* triclinic Sr6Nb2O11 (space group P1, no. 1), interstitial oxygen: r2SCAN+rVV10 binding energy for single-O insertion -0.17 eV, volume occupied by a single inserted O atom 4.1 Å³, change in total cell magnetisation on addition of one oxygen atom 0.00 μB
* orthorhombic Ca2Ti5O9(010) (space group Pmm2, no. 25): r2SCAN+U energy of adsorption of CO at a metal or metalloid ion site -0.47 eV
* triclinic Ca3N2 (space group P-1, no. 2): GGA-PBEsol volume per atom 18 A^3/atom
* tetragonal B14As3P11 (space group P-4m2, no. 115): HSE06 with spin-orbit coupling computed Eg 1.5 eV
* tetragonal Ti2Fe4AlSb (space group P4/mmm, no. 123): HSE computed minimum vertical gap between the valence and conduction bands 1.84 eV, computed band gap including spin-orbit coupling 1.80 eV
* tetragonal Li2ZnSiTe4 (space group I-4, no. 82): r2SCAN+rVV10 shear modulus of elasticity 14 GPa, modulus of elasticity 36 GPa
* orthorhombic Zr6Al4N3 (space group Cmcm, no. 63): r²SCAN bulk elastic modulus 155 GPa
* rhombohedral Pd3Se6S2(10-11) (space group R-3, no. 148), slab: large: r²SCAN adsorption energy E_ads of H at the r2SCAN level -0.17 eV, adsorption energy of OOH calculated with the r²SCAN functional 4.13 eV, r2SCAN adsorption energy of H relative to that of OOH -4.30 eV
* orthorhombic Ta28AgTe4Se4 (space group Cmmm, no. 65): r2SCAN+rVV10 formation energy from the elements -0.2 eV/atom
* orthorhombic Nb5MoC6 (space group Pmma, no. 51), isolated O solute atom: r²SCAN C-site substitutional solution enthalpy of O -2.95 eV, solution energy of O on the C site at saturation 0.59 eV, relaxation volume of O on the C site 0.7 Å³
* Cd14SnTe16 (space group I-42m), (111) surface: r2SCAN+rVV10 (remark: may be polar) surface energy γ 0.4 J/m²
* rhombohedral ThMo6Se8(10-11) (space group R-3, no. 148): r²SCAN (remark: perhaps lowered by a distortion) surface energy γ 0.6 J/m²